Calculated properties

With r2SCAN+rVV10, we obtain for P41212 SiO2 (001) deposited on Pnma LaBO3 (101) a work of separation per unit area of 1.98 J/m², a shortest nearest-neighbor distance across the interface of 1.68 Å and a dipole-induced potential shift at the interface of 4.66 eV. With r2SCAN+rVV10, we obtain for P42/nmc Nb4O5(100) on Fm-3m CaS(100) (remark: this method failed a lab check: work of separation) a work of separation per unit area of 1.13 J/m². Calculations on P63/mmc Ti (10-11) deposited on I-42d MgGeAs2 (110) with r2SCAN+rVV10 (remark: this method failed a lab check: work of separation) yield a work of separation per unit area of 2.91 J/m². Calculations on P63/mmc Zn (0001) deposited on Pm-3m NbRh3 (111) with r2SCAN+rVV10 yield a work of separation per unit area of 4.00 J/m², a shortest nearest-neighbor distance across the interface of 2.59 Å and a work function of Zn minus that of NbRh3 of -0.634 eV. With r2SCAN+rVV10, we obtain for P4/nmm HfSiS (001) deposited on R-3c Al2O3 (0001), lattice match 2 (remark: this method failed a lab check: work of separation) a work of separation per unit area of 0.543 J/m². With r2SCAN+rVV10, we obtain for Pm-3m KMgF3(110) on P-3m1 CaMg2As2(0001) a work of separation per unit area of 0.693 J/m², a shortest nearest-neighbor distance across the interface of 1.95 Å and a dipole-induced potential shift at the interface of -0.317 eV. Calculations on F-43m ZnSe(110) on Fddd Sc2Se3(001) with r2SCAN+rVV10 yield a work of separation per unit area of 1.00 J/m², a shortest nearest-neighbor distance across the interface of 2.43 Å and a dipole-induced potential shift at the interface of 0.329 eV. Calculations on P4/nmm SnO(001) on Pnma LaBO3(100) with r2SCAN+rVV10 yield a work of separation per unit area of 0.344 J/m², a shortest nearest-neighbor distance across the interface of 2.85 Å and a dipole-induced potential shift at the interface of 0.410 eV. With r2SCAN+rVV10, we obtain for P21/c La2Si2O7(001) on I41/amd CaCrO4(110) a work of separation per unit area of 0.810 J/m², a shortest nearest-neighbor distance across the interface of 2.24 Å and a dipole-induced potential shift at the interface of -0.652 eV. With r2SCAN+rVV10, we obtain for Fm-3m CdF2 (110) deposited on P63mc ZnO (11-20), lattice match 3 a work of separation per unit area of 1.00 J/m², a shortest nearest-neighbor distance across the interface of 2.01 Å and a dipole-induced potential shift at the interface of -0.405 eV. Calculations on Pm-3m KTaO3(110) on R-3m KHoS2(10-14) with r2SCAN+rVV10 yield a work of separation per unit area of 0.815 J/m², a shortest nearest-neighbor distance across the interface of 2.26 Å and a dipole-induced potential shift at the interface of -0.769 eV. With r2SCAN+rVV10, we obtain for Fd-3m SrPd2 (110) deposited on R-3c LaAlO3 (10-14) (remark: this method failed a lab check: work of separation) a work of separation per unit area of 1.48 J/m².